Computed values

2H-TaS2 was studied in optB86b-vdW, where its density equals 7.09 g/cm³ and its states at Fermi level equals 0.79 per eV per atom. In experiments on it, the density is 6.86 g/cm³ (hexagonal).

Within r²SCAN+rVV10, SrSiP2 (space group I-42d) is found to have a density of 3.25 g/cm³, an energy above competing phases of 14 meV/atom and a cohesive energy of 4.30 eV/atom.

Cs2P2S6 (space group Immm, No. 71) was studied in r²SCAN+rVV10, where its density equals 2.94 g/cm³ and its cohesive energy equals 3.56 eV/atom.

Ca2NaN (space group P-3m1, No. 164) was studied in LDA, where its density equals 1.97 g/cm³ and its states at Fermi level equals 0.35 per eV per atom.

SnICl (space group Pnma, No. 62) was studied in rev-vdW-DF2, where its density equals 4.97 g/cm³ and its energy above competing phases equals -7 meV/atom.

NaSrSbF6 (space group P3) was studied in r2SCAN, where its density equals 4.60 g/cm³, its energy above competing phases equals 26 meV/atom and its cohesive energy equals 4.37 eV/atom.

Within r2SCAN, TcLi8 (space group R-3, No. 148) is found to have a density of 1.56 g/cm³, an energy above competing phases of 258 meV/atom, a cohesive energy of 1.84 eV/atom and a states at Fermi level of 0.24 per eV per atom.

Au2YLu (space group Fm-3m, No. 225) was studied in PBEsol, where its density equals 12.58 g/cm³ and its states at Fermi level equals 0.55 per eV per atom.

Within r2SCAN, Nb2Ti (space group Cmcm, No. 63) is found to have a density of 7.29 g/cm³, a cohesive energy of 5.81 eV/atom and a states at Fermi level of 1.543 per eV per atom.

Al3MoB8 (space group Fmmm, No. 69) was studied in r2SCAN, where its density equals 4.29 g/cm³, its energy above competing phases equals 35 meV/atom and its states at Fermi level equals 0.24 per eV per atom.

Within r²SCAN+U, AlCoY2O6 (space group R-3, No. 148) is found to have a density of 5.91 g/cm³.

Within r²SCAN+rVV10, Nb3Na2RbO9 (space group Pmc2_1, No. 26) is found to have a density of 4.86 g/cm³, an energy above competing phases of 18 meV/atom and a cohesive energy of 6.03 eV/atom.

CoThSi2 (space group Cmcm, No. 63) was studied in r2SCAN, where its density equals 8.39 g/cm³, its energy above competing phases equals -23 meV/atom, its cohesive energy equals 5.77 eV/atom and its states at Fermi level equals 0.50 per eV per atom.

K3(NO2)2I (space group C2/m) was studied in r2SCAN, where its density equals 2.36 g/cm³ and its energy above competing phases equals 23 meV/atom.

Within r²SCAN+rVV10, HfSc2Se4 (space group P2_1/m, No. 11) is found to have a density of 6.28 g/cm³, an energy above competing phases of 38 meV/atom, a cohesive energy of 5.47 eV/atom and a states at Fermi level of 0.39 per eV per atom.

Within r2SCAN, Tl2CaZrS4 (space group C2/c) is found to have a density of 5.53 g/cm³, an energy above competing phases of 4 meV/atom and a cohesive energy of 4.47 eV/atom.